DFT results

Task: estimate the HSE06 result for CsErCdTe3 (Cmcm, No. 63) (remark: doubtful).
Answer: calculated band gap 2.1 eV

Task: estimate the GW (G0W0 from r2SCAN) result for Pb2SnS3 (Pmmn, No. 59) (+0.5% (001) biaxial strain).
Answer: calculated band gap 1.2 eV

Q: What does SevenNet-l3i5 (machine-learned potential) give for Sc2TiO (P6_3/mmc, No. 194)?
A: The volume is 16 Å³ per atom.

Q: What does r2SCAN give for Cs2CeI6 (Fm-3m)?
A: The Poisson's ratio (Hill average) is 0.282, the longitudinal speed of sound in a polycrystal is 1.875 km/s, the transverse speed of sound in a polycrystal is 1.034 km/s and the elastic Debye temperature is 94.11 K.